Calculated properties

Q: What does r2SCAN+rVV10 give for C9H11BrN2O4 (P21, No. 4)?
A: The 2p orbital population per N atom (occupied states) is 2.9, the occupied N 2p band center relative to the valence band maximum is -7.28 eV, the 4p orbital population per Br atom (occupied states) is 5.6 and the occupied Br 4p band center relative to the valence band maximum is -0.31 eV.

Q: What does r2SCAN give for NiSi3P2 (P1, No. 1)?
A: The modulus of rigidity is 88.5 GPa, the Young modulus is 213 GPa, the Poisson's ratio (μ) is 0.20, the ρ is 3.62 g/cm3, the bulk modulus is 118 GPa and the universal anisotropy index A^U is 0.73.

Q: What does r2SCAN give for Sc2Sb (P4/nmm)?
A: The avg. Im ε_inter for λ from 800 to 2500 nm is 20.

Q: What does r2SCAN give for LaRhCu2 (Pmmn)?
A: The avg. Im ε_inter for λ from 800 to 2500 nm is 35.

Q: What does r2SCAN give for TaIrSi (P21/m, No. 11)?
A: The 5d orbital population per Ta atom (occupied states) is 4.1, the centre of gravity of the occupied Ta 5d states with respect to the Fermi energy is -3.18 eV, the 5d orbital population per Ir atom (occupied states) is 8.0, the centre of gravity of the occupied Ir 5d states with respect to the Fermi energy is -3.98 eV, the 3p orbital population per Si atom (occupied states) is 2.9 and the centre of gravity of the occupied Si 3p states with respect to the Fermi energy is -4.89 eV.

Q: What does HSE06 give for KRe2O4F7 (P2/c, No. 13)?
A: The calculated band-gap energy is 4.80 eV.

Q: What does r2SCAN+rVV10 give for Mg4ZnO4(OH)2 (P-3m1)?
A: The effective mass of electrons in the (001) plane is 0.39 mₑ and the electron effective mass along c is 0.45 mₑ.

Task: estimate the r2SCAN+rVV10 result for FeGeOSe (Pca21, No. 29).
Answer: mean atoms-in-molecules (AIM) basin volume for Fe 11.7 Å³, mean atoms-in-molecules (AIM) basin volume for Ge 20.6 Å³, mean atoms-in-molecules (AIM) basin volume for O 12.2 Å³ and mean atoms-in-molecules (AIM) basin volume for Se 28.5 Å³

Task: estimate the HSE06 result for Na2LaBiTe4 (P2/m, No. 10).
Answer: calculated band-gap energy 1.79 eV

Task: estimate the r2SCAN result for NbFe4Ag (F-43m, No. 216).
Answer: d_NN(Fe–Fe) 2.41 Å, Nb–Fe nearest-neighbor distance 2.85 Å and Fe–Ag nearest-neighbor distance 2.86 Å

Task: estimate the HSE06 result for Fe3SnV2(PO4)6 (P1, No. 1).
Answer: calculated minimum direct band gap 0.53 eV

Q: What does r2SCAN+rVV10 give for Na3MnTi2Te6 (C2/m)?
A: The zz component of the Mn electric-field-gradient tensor in its principal axis system is 2.51 ×10²¹ V/m², the manganese electric field gradient (EFG) asymmetry parameter is 0.08, the size of the Mn NMR quadrupolar coupling C_Q is 20.0 MHz, the highest zero-field quadrupole resonance frequency of the Mn nuclei is 6.00 MHz, the zz component of the Ti electric-field-gradient tensor in its principal axis system is 2.60 ×10²¹ V/m² and the titanium electric field gradient (EFG) asymmetry parameter is 0.83.

Task: estimate the r2SCAN result for CaTa2Rh3 (P4/mmm, No. 123).
Answer: electronic density of states at the Fermi level N(E_F) 0.89 per eV per atom

Task: estimate the r2SCAN result for Ca2Pd2Au (C2/c, No. 15).
Answer: unscreened Drude plasma frequency ħω_p 3.88 eV, lowest of the three principal unscreened plasma energies 3.68 eV, lowest plasmon energy ħω_pl 8.16 eV, plasmonic quality factor −ε_1/ε_2 at 633 nm 0.29, total solar absorptance of an opaque surface 44 % and fraction of daylight transmitted by a 10-nm-thick film 36 %

Task: estimate the r2SCAN+rVV10 result for Rb2CeErSe4 (P2/m, No. 10).
Answer: electron effective mass at 7° from the a axis 1.3 mₑ, electron effective mass m_e* along the b direction 1.4 mₑ and m_e* at 7° from the ab-plane normal 1.5 mₑ

Q: What does r2SCAN give for La2Au3Zn4Al (P-4m2, No. 115)?
A: The absorptive part of the interband relative permittivity at 3 eV is 8.8 and the absorptive part of the interband relative permittivity at 5 eV is 8.3.

Q: What does r2SCAN give for HfMnP (Pnma)?
A: The plasma frequency is 2.09 eV, the r.m.s. Fermi speed is 3.38 ×10⁵ m/s, the ρ_0 × λ is 40.5 ×10⁻¹⁶ Ω m², the minimum plasma energy ħω_p is 1.67 eV, the maximum Drude plasma frequency is 2.36 eV and the ρ × λ (best axis) is 31.4 ×10⁻¹⁶ Ω m².

Q: What does HSE06 give for Cs11RbO3 (Pmn21, No. 31)?
A: The calculated band-gap energy is 0.00 eV.

Q: What does r2SCAN+rVV10 shifted to the HSE06 gap give for C13H13F3O3S (Cc, No. 9)?
A: The n (E ∥ b, λ = 589 nm) is 1.57, the RI at 589 nm (11° from the c axis) is 1.68 and the 589 nm refractive index along an indicatrix axis inclined at 24° to a is 1.79.

Task: estimate the HSE06 result for Na3SnCl6 (R3, No. 146).
Answer: largest sphere-integrated Sn moment magnitude 0.27 Bohr magnetons

Q: What does r2SCAN+rVV10 give for Y8InS4 (I4/m)?
A: The 3p orbital population per S atom (occupied states) is 4.6 and the centre of gravity of the occupied S 3p states with respect to the Fermi energy is -5.04 eV.

Task: estimate the r2SCAN result for Sc8C4O (R-3m).
Answer: absorptive part of the interband relative permittivity at 3 eV 6.3 and absorptive part of the interband relative permittivity at 5 eV 7.1

Task: estimate the r2SCAN+rVV10 result for CsMnZr6I14 (Cmce, No. 64).
Answer: conduction-band density-of-states effective mass 3.0 mₑ, effective density of states for electrons at T = 300 K 1.3e+20 cm⁻³, energy separation between the two lowest conduction bands 0.00 eV, valence-band hole effective mass 15 mₑ, m_dh* 6.7 mₑ and N_v at 300 K 4.3e+20 cm⁻³

Q: What does r2SCAN+rVV10 give for C6H9NO4 (P212121)?
A: The mean Bader charge on carbon atoms is 0.66 e, the mean Bader charge on hydrogen atoms is 0.24 e, the mean Bader charge on oxygen atoms is -1.20 e and the mean Bader charge on nitrogen atoms is -1.31 e.